First-principles data

r2SCAN+U shifted to the HSE06 gap gives orthorhombic NiAgF₃ in Cmcm, orthorhombic an onset of direct absorption at 1 per μm of 4.82 eV, a theoretical onset above band gap of 1.10 eV, an onset of direct absorption at 10 per μm of 5.92 eV, a direct absorption at 589 nm of 0.00 per μm and an efficiency of an ideal solar cell 0.5 μm thick by direct absorption of 0.0 %. r2SCAN shifted to the HSE06 gap predicts that trigonal Ta₂CdRa₃O₉ in P3̄m1, trigonal has an onset of direct absorption at 1 per μm of 5.30 eV, a theoretical onset above band gap of 0.14 eV, an onset of direct absorption at 10 per μm of 5.50 eV, a direct absorption at 589 nm of 0.00 per μm and an efficiency of an ideal solar cell 0.5 μm thick by direct absorption of 0.0 %. r2SCAN+rVV10 shifted to the HSE06 gap predicts that C16H14CdN6S4 in P-1 has an onset of direct absorption at 1 per μm of 3.45 eV, a theoretical onset above band gap of 0.08 eV, an onset of direct absorption at 10 per μm of 5.37 eV, a direct absorption at 589 nm of 0.00 per μm and an efficiency of an ideal solar cell 0.5 μm thick by direct absorption of 1.3 %. r2SCAN shifted to the HSE06 gap gives monoclinic CaN₂H₄ in P2₁/c, monoclinic an onset of direct absorption at 1 per μm of 4.42 eV, a theoretical onset above band gap of 0.23 eV, an onset of direct absorption at 10 per μm of 6.16 eV, a direct absorption at 589 nm of 0.00 per μm and an efficiency of an ideal solar cell 0.5 μm thick by direct absorption of 0.0 %.